We ran BEEF-vdW on rescaled rev-vdW-DF2 geometries on W substituting for one Mo atom 2.3 Å beneath the stepped Mo(321) surface (remark: the same calculation in rev-vdW-DF2 missed its lab check on pure metals) and found that its formation energy of substitutional W on the Mo site (referenced to the elemental solids) is 0.00 eV and its segregation energy ΔE_seg referenced to a like site 4.0 Å beneath the surface (negative values favour this site) is -0.01 eV. When Ti_Ni in NiSi(010) (Ni/Si-terminated, site depth 3.3 Å) (axes b < a < c) is calculated with BEEF-vdW on rescaled rev-vdW-DF2 geometries (remark: the same calculation in rev-vdW-DF2 missed its lab check on pure metals), the substitution energy of Ti for Ni relative to solid Ti and ferromagnetic bulk Ni is 1.17 eV and the segregation energy ΔE_seg referenced to a like site 5.0 Å beneath the surface (negative values favour this site) is -0.11 eV. When I in place of one Si atom 0.6 Å below the Si-terminated C54-TiSi2(111) surface (axes a < b < c, I relaxes off the site) is calculated with rev-vdW-DF2 (remark: this method missed its lab check on pure metals; the clean surface is partly reconstructed), the ΔE for host + HI(g) → host with I replacing one Si + ½ H2(g) + Si(s) is -0.93 eV and the segregation energy ΔE_seg referenced to a like site 4.4 Å beneath the surface (negative values favour this site) is -3.33 eV. We ran RPBE on rescaled rev-vdW-DF2 geometries on Cu(111) with one Cu atom 2.1 Å below the surface replaced by Al (remark: the same calculation in rev-vdW-DF2 missed its lab check on pure metals) and found that its formation energy of substitutional Al on the Cu site (referenced to the elemental solids) is -0.64 eV and its segregation energy ΔE_seg referenced to a like site 4.1 Å beneath the surface (negative values favour this site) is 0.06 eV.